Simulation summary

1. single gas-phase pair of neutral Al and Pd atoms, lowest-energy spin-unrestricted solution found: scalar-relativistic r2SCAN total spin squared ⟨S²⟩ at an interatomic distance of 0.2 Å 0.77, total spin squared ⟨S²⟩ at an interatomic distance of 0.25 Å 0.77, total spin squared ⟨S²⟩ at an interatomic distance of 0.3 Å 0.77, total spin squared ⟨S²⟩ at an interatomic distance of 0.35 Å 3.77, total spin squared ⟨S²⟩ at an interatomic distance of 0.4 Å 3.75, total spin squared ⟨S²⟩ at an interatomic distance of 0.45 Å 3.75
2. single gas-phase pair of neutral Be and Co atoms, lowest-energy spin-unrestricted solution found: scalar-relativistic r2SCAN total spin squared ⟨S²⟩ at an interatomic distance of 1.4 Å 0.87, total spin squared ⟨S²⟩ at an interatomic distance of 1.5 Å 0.99, total spin squared ⟨S²⟩ at an interatomic distance of 1.6 Å 1.17
3. neutral Kr atom interacting with a second neutral Kr atom in vacuum, lowest-energy spin-unrestricted solution found: scalar-relativistic r2SCAN total spin squared ⟨S²⟩ at an interatomic distance of 0.7 Å 2.00, total spin squared ⟨S²⟩ at an interatomic distance of 0.8 Å 2.00, total spin squared ⟨S²⟩ at an interatomic distance of 0.9 Å 2.00, total spin squared ⟨S²⟩ at an interatomic distance of 1 Å 2.00, total spin squared ⟨S²⟩ at an interatomic distance of 1.1 Å 2.00, total spin squared ⟨S²⟩ at an interatomic distance of 1.2 Å 2.00
4. single gas-phase pair of neutral Br and Pt atoms, lowest-energy spin-unrestricted solution found: scalar-relativistic r2SCAN total spin squared ⟨S²⟩ at an interatomic distance of 0.35 Å 0.75, total spin squared ⟨S²⟩ at an interatomic distance of 0.4 Å 0.75, total spin squared ⟨S²⟩ at an interatomic distance of 0.45 Å 0.76, total spin squared ⟨S²⟩ at an interatomic distance of 0.5 Å 0.76, total spin squared ⟨S²⟩ at an interatomic distance of 0.6 Å 0.75, total spin squared ⟨S²⟩ at an interatomic distance of 0.7 Å 0.75
5. an isolated pair of neutral Cu and Pb atoms, lowest electronic state found, spin-unrestricted: scalar-relativistic r2SCAN total spin squared ⟨S²⟩ at an interatomic distance of 0.35 Å 4.76, total spin squared ⟨S²⟩ at an interatomic distance of 0.4 Å 3.78, total spin squared ⟨S²⟩ at an interatomic distance of 0.45 Å 0.77, total spin squared ⟨S²⟩ at an interatomic distance of 0.5 Å 0.76, total spin squared ⟨S²⟩ at an interatomic distance of 0.6 Å 0.76, total spin squared ⟨S²⟩ at an interatomic distance of 0.7 Å 0.76
6. single gas-phase pair of neutral Ag and Ir atoms, lowest-energy spin-unrestricted solution found: scalar-relativistic r2SCAN total spin squared ⟨S²⟩ at an interatomic distance of 1.5 Å 2.02, total spin squared ⟨S²⟩ at an interatomic distance of 1.6 Å 2.03, total spin squared ⟨S²⟩ at an interatomic distance of 1.8 Å 2.03, total spin squared ⟨S²⟩ at an interatomic distance of 2 Å 2.01, total spin squared ⟨S²⟩ at an interatomic distance of 2.2 Å 2.02, total spin squared ⟨S²⟩ at an interatomic distance of 2.4 Å 2.03
7. single gas-phase pair of neutral Se and Sb atoms, lowest-energy spin-unrestricted solution found: scalar-relativistic r2SCAN total spin squared ⟨S²⟩ at an interatomic distance of 0.3 Å 0.79, total spin squared ⟨S²⟩ at an interatomic distance of 0.35 Å 0.76, total spin squared ⟨S²⟩ at an interatomic distance of 0.4 Å 0.75, total spin squared ⟨S²⟩ at an interatomic distance of 0.45 Å 1.79, total spin squared ⟨S²⟩ at an interatomic distance of 0.5 Å 3.75, total spin squared ⟨S²⟩ at an interatomic distance of 0.6 Å 3.76
8. single gas-phase pair of neutral Na and Si atoms, lowest-energy spin-unrestricted solution found: scalar-relativistic r2SCAN total spin squared ⟨S²⟩ at an interatomic distance of 0.35 Å 0.75, total spin squared ⟨S²⟩ at an interatomic distance of 0.4 Å 0.76, total spin squared ⟨S²⟩ at an interatomic distance of 0.45 Å 0.76, total spin squared ⟨S²⟩ at an interatomic distance of 0.5 Å 0.76, total spin squared ⟨S²⟩ at an interatomic distance of 0.6 Å 0.77, total spin squared ⟨S²⟩ at an interatomic distance of 0.7 Å 0.76
9. single gas-phase pair of neutral Au and Hg atoms, lowest-energy spin-unrestricted solution found: scalar-relativistic r2SCAN total spin squared ⟨S²⟩ at an interatomic distance of 1 Å 0.76, total spin squared ⟨S²⟩ at an interatomic distance of 1.1 Å 3.76, total spin squared ⟨S²⟩ at an interatomic distance of 1.2 Å 1.31, total spin squared ⟨S²⟩ at an interatomic distance of 1.3 Å 0.76, total spin squared ⟨S²⟩ at an interatomic distance of 1.4 Å 0.76, total spin squared ⟨S²⟩ at an interatomic distance of 1.5 Å 0.76
10. single gas-phase pair of neutral O and Kr atoms, lowest-energy spin-unrestricted solution found: scalar-relativistic r2SCAN total spin squared ⟨S²⟩ at an interatomic distance of 1 Å 0.00, total spin squared ⟨S²⟩ at an interatomic distance of 1.1 Å 0.00, total spin squared ⟨S²⟩ at an interatomic distance of 1.2 Å 0.00, total spin squared ⟨S²⟩ at an interatomic distance of 1.3 Å 0.00, total spin squared ⟨S²⟩ at an interatomic distance of 1.4 Å 0.00, total spin squared ⟨S²⟩ at an interatomic distance of 1.5 Å 0.00
11. an isolated pair of neutral Tc and Ag atoms, lowest electronic state found, spin-unrestricted: scalar-relativistic r2SCAN total spin squared ⟨S²⟩ at an interatomic distance of 1.4 Å 2.03, total spin squared ⟨S²⟩ at an interatomic distance of 1.5 Å 6.01, total spin squared ⟨S²⟩ at an interatomic distance of 1.6 Å 6.01, total spin squared ⟨S²⟩ at an interatomic distance of 1.8 Å 6.03, total spin squared ⟨S²⟩ at an interatomic distance of 2 Å 6.10, total spin squared ⟨S²⟩ at an interatomic distance of 2.2 Å 6.11
12. an isolated pair of neutral Ru and Os atoms, lowest electronic state found, spin-unrestricted: scalar-relativistic r2SCAN total spin squared ⟨S²⟩ at an interatomic distance of 1.5 Å 2.01, total spin squared ⟨S²⟩ at an interatomic distance of 1.6 Å 2.01, total spin squared ⟨S²⟩ at an interatomic distance of 1.8 Å 2.01, total spin squared ⟨S²⟩ at an interatomic distance of 2 Å 6.04